Simulation summary

formula & case & theory & remark & result \\
\hline
amorphous InGaZnO_x (In/Ga/Zn molar ratio 1/2/1) & Ga atom (bonded to 5 O; to 4 O without the defect; 2.34 Å from the defect) at interstitial H (charge -1; as a hydroxyl; nearest metals Ga at 2.3 Å, Ga at 2.4 Å, In at 2.5 Å, Ga at 2.6 Å and In at 2.9 Å) & LAK on r2SCAN geometries & such values missed their lab check; a learned potential made the glass; metals trap two of the electrons, and in HSE06 such forms are almost never as stable as charge +1; includes a lasting rearrangement of the glass & C_Q(⁷¹Ga) -24.2 MHz \\
amorphous InGaZnO_x (In/Ga/Zn molar ratio 10/1/1) & Ga atom (with a share of the trapped electrons; neighbours O at 1.89, 1.94, 1.98 and 2.06 Å; nearest metal In at 2.71 Å; 2.72 Å from the defect) at an O vacancy holding one H (charge -1; as H on metal; the missing O was bonded to 4 In; nearest metals In at 2.0 Å, In at 2.5 Å, In at 2.5 Å, Ga at 2.7 Å and In at 3.2 Å) & HSE06 on r2SCAN geometries & such values missed their lab check; a learned potential made the glass; it may ionize in a larger cell; metals trap two of the electrons, and in HSE06 such forms are almost never as stable as charge +1; includes a lasting rearrangement of the glass & C_Q(⁷¹Ga) 15.2 MHz; EFG asymmetry parameter η 0.37 \\
amorphous In-Ga-Zn oxide (In:Ga:Zn = 1:4:1) & Ga atom (with a share of the trapped electrons; neighbours O at 1.83, 1.86 and 1.96 Å; nearest metal In at 2.62 Å; 3.91 Å from the defect) at interstitial H (charge -1; as a hydroxyl; nearest metals Zn at 2.4 Å, Ga at 2.4 Å, Ga at 2.4 Å, Ga at 2.5 Å and Ga at 2.7 Å) & LAK on r2SCAN geometries & such values missed their lab check; a learned potential made the glass; metals trap two of the electrons, and in HSE06 such forms are almost never as stable as charge +1; includes a lasting rearrangement of the glass & C_Q(⁷¹Ga) 22.3 MHz; EFG asymmetry parameter η 0.65 \\
amorphous InGaO_x (In/Ga = 1/5) & Ga atom (bonded to 5 O; 3.70 Å from the defect) at an O vacancy (charge 0; the missing O was bonded to 1 In and 2 Ga; nearest metals Ga at 1.6 Å, Ga at 2.1 Å, In at 2.2 Å, Ga at 3.0 Å and Ga at 3.3 Å) & LAK on r2SCAN geometries & such values missed their lab check; a learned potential made the glass & C_Q(⁷¹Ga) -9.6 MHz \\
amorphous GaZnO_x (Ga/Zn = 2/1) & Ga atom (bonded to 4 O; 3.88 Å from the defect) at an O vacancy holding two H (charge +2; as one H on metal and a hydroxyl; the missing O was bonded to 2 Ga and 1 Zn; nearest metals Zn at 1.7 Å, Ga at 1.8 Å, Ga at 3.1 Å, Ga at 3.3 Å and Ga at 3.3 Å) & LAK on r2SCAN geometries & such values missed their lab check; a learned potential made the glass; includes a lasting rearrangement of the glass & C_Q(⁷¹Ga) 12.8 MHz \\
amorphous In-Ga oxide (In:Ga = 1:2) & Ga atom (bonded to 6 O at 1.95 to 2.22 Å), defect-free, quenched sample 7 & LAK on r2SCAN geometries & such values missed their lab check; a learned potential made the glass & C_Q(⁷¹Ga) 11.7 MHz \\
amorphous InGaZnO_x (In/Ga/Zn molar ratio 3/2/1) & Ga atom (bonded to 4 O; 3.31 Å from the defect) at an O vacancy holding one H (charge +1; as H on metal; the missing O was bonded to 2 In, 1 Ga and 1 Zn; nearest metals Ga at 1.9 Å, Zn at 2.1 Å, In at 2.3 Å, In at 2.7 Å and In at 3.2 Å) & r2SCAN & such values missed their lab check; a learned potential made the glass; the sign means little, as η is near 1 & C_Q(⁷¹Ga) 18.8 MHz; EFG asymmetry parameter η 0.95 \\
amorphous Ga-Zn oxide (Ga:Zn = 5:1) & Ga atom (bonded to 4 O; 3.91 Å from the defect) (the higher in coupling of 2 such) at interstitial H (charge -1; as H on metal; nearest metals Ga at 1.6 Å, Ga at 1.7 Å, Ga at 2.8 Å, Ga at 3.0 Å and Ga at 3.1 Å) & LAK on r2SCAN geometries & such values missed their lab check; a learned potential made the glass; usually not the lowest form at this charge & C_Q(⁷¹Ga) 23.7 MHz \\
amorphous GaZnO_x (Ga/Zn = 1/1) & Ga atom (bonded to 4 O; 3.27 Å from the defect) at an O vacancy (charge +2; the missing O was bonded to 4 Zn; nearest metals Zn at 2.3 Å, Zn at 2.5 Å, Zn at 2.7 Å, Zn at 2.7 Å and Ga at 3.3 Å) & r2SCAN & such values missed their lab check; a learned potential made the glass & C_Q(⁷¹Ga) -16.6 MHz; EFG asymmetry parameter η 0.39 \\
Ga$_{2}$O$_{3}$ in the amorphous phase & Ga atom (bonded to 5 O; 2.59 Å from the defect) at interstitial H (charge -1; as a hydroxyl; nearest metals Ga at 2.4 Å, Ga at 2.5 Å, Ga at 2.6 Å, Ga at 2.6 Å and Ga at 2.9 Å) & LAK on r2SCAN geometries & such values missed their lab check; a learned potential made the glass; metals trap two of the electrons; includes a lasting rearrangement of the glass & C_Q(⁷¹Ga) 23.8 MHz \\
amorphous InGaZnO$_{4}$ cooled from the melt at 3 K/ps & Ga atom (bonded to 4 O at 1.80 to 1.88 Å), pristine, quenched model 6 & LAK on r2SCAN geometries & such values missed their lab check; a learned potential made the glass & C_Q(⁷¹Ga) 18.1 MHz \\
amorphous InGaO_x (In/Ga = 2/1) & Ga atom (bonded to 5 O; 3.62 Å from the defect) at interstitial H (charge -1; as H on metal; nearest metals Ga at 1.6 Å, In at 2.5 Å, In at 2.8 Å, In at 3.0 Å and Ga at 3.2 Å) & LAK on r2SCAN geometries & such values missed their lab check; a learned potential made the glass; usually not the lowest form at this charge; the sign means little, as η is near 1 & C_Q(⁷¹Ga) -14.7 MHz \\
amorphous InGaZnO_x (In/Ga/Zn molar ratio 1/1/2) & Ga atom (bonded to 4 O; 2.70 Å from the defect) at an O vacancy (charge +2; the missing O was bonded to 1 Ga and 3 Zn; nearest metals Zn at 2.2 Å, Zn at 2.3 Å, Zn at 2.3 Å, Ga at 2.7 Å and Zn at 3.2 Å) & r2SCAN & such values missed their lab check; a learned potential made the glass & C_Q(⁷¹Ga) -23.1 MHz; EFG asymmetry parameter η 0.52 \\
amorphous InGaO_x (In/Ga = 1/1) & Ga atom (bonded to 4 O at 1.83 to 1.88 Å) (the 3rd highest in coupling of 3 such), pristine, quenched model 8 & LAK on r2SCAN geometries & such values missed their lab check; a learned potential made the glass & C_Q(⁷¹Ga) -17.7 MHz \\
amorphous GaZnO_x (Ga/Zn = 1/2) & Ga atom (bonded to 4 O; 3.47 Å from the defect) at an O vacancy (charge 0; the missing O was bonded to 2 Ga and 1 Zn; nearest metals Zn at 1.5 Å, Ga at 1.9 Å, Ga at 2.4 Å, Ga at 2.9 Å and Zn at 3.2 Å) & LAK on r2SCAN geometries & such values missed their lab check; a learned potential made the glass; includes a lasting rearrangement of the glass & C_Q(⁷¹Ga) -29.3 MHz \\
amorphous In-Ga-Zn oxide (In:Ga:Zn = 2:3:1) & Ga atom (bonded to 5 O; 3.96 Å from the defect) at an O vacancy holding one H (charge -1; as H on metal; the missing O was bonded to 2 In, 1 Ga and 1 Zn; nearest metals In at 1.7 Å, Zn at 2.2 Å, Ga at 2.3 Å, In at 3.1 Å and Ga at 3.4 Å) & LAK on r2SCAN geometries & such values missed their lab check; a learned potential made the glass; it may ionize in a larger cell; metals trap two of the electrons, and in HSE06 such forms are almost never as stable as charge +1 & C_Q(⁷¹Ga) -10.0 MHz \\